compound & space group & functional & result \\
\hline
Ba8IrF2 & C2/m & r2SCAN+rVV10 & magnetization 0.031 T; spin polarization at E_F 9 % \\
Y3Au4Al2 & C2/m & r2SCAN & average atomic basin volume of yttrium from Bader analysis 15.5 Å³; average atomic basin volume of gold from Bader analysis 30.8 Å³; average atomic basin volume of aluminum from Bader analysis 10.4 Å³ \\